DFT results

bare TiN(100) vs. amorphous SiO2 (4.1 OH nm⁻²), initial uptake of RuO4 after the inhibitor HCOOH (100 Pa; a layer with a one-molecule gap in each cell wherever it stays), precursor at 10 Pa by transition-state theory on r²SCAN+rVV10 (no better than guessing on published processes) (remark: this method missed its lab check on sticking probabilities; first steps on ideal surfaces, not a film's selectivity; one patch of a glass that a learned potential made; the slab has a lower form; this approach missed its lab check on selectivity; uptake on SiO2 may be too low; uptake on TiN(100) may be too high) => log10 of the uptake rate on TiN(100) over that on SiO2 (150 °C) 5.8, log10 of the uptake rate on TiN(100) over that on SiO2 (250 °C) 5.4, log10 of the uptake rate on TiN(100) over that on SiO2 (350 °C) 5.1